short-circuited TaN(111)/wz-Ga0.67Sc0.33N(0001)/TaN(111) heterostructure with each electrode terminated by its N plane, 8 cation layers thick, ordered alloy with zigzag minority-cation chains, rock-salt TaN strained to match the film, abrupt single-domain model, interface with the polarization pointing away from it by r2SCAN+rVV10 (remark: not checked against measurements; the electrode is strained by up to 6.5%; an electrode reconstructed) → 2D density of Sc(film)···Ta(electrode) close contacts 7.0 per nm², min. contact length (film Sc to electrode Ta) 3.23 Å, mean contact distance between the film's scandium and the electrode's tantalum atoms 3.23 Å, 2D density of Ga(film)···Ta(electrode) close contacts 14.1 per nm², min. contact length (film Ga to electrode Ta) 3.29 Å, mean contact distance between the film's gallium and the electrode's tantalum atoms 3.32 Å
short-circuited Ta(111)/wurtzite Al0.67Sc0.33N(0001)/Ta(111) capacitor, 8 cation planes thick, ordered alloy with zigzag chains of the rarer cation, bcc Ta strained to fit the film, single domain, at the interface that the polarization points toward by r2SCAN+rVV10 (remark: not checked against measurements; the electrode is strained by up to 5.3%; an electrode reconstructed; an interface reacted) → 2D density of Sc(film)···Ta(electrode) close contacts 18.1 per nm², min. contact length (film Sc to electrode Ta) 2.68 Å, mean contact distance between the film's scandium and the electrode's tantalum atoms 3.49 Å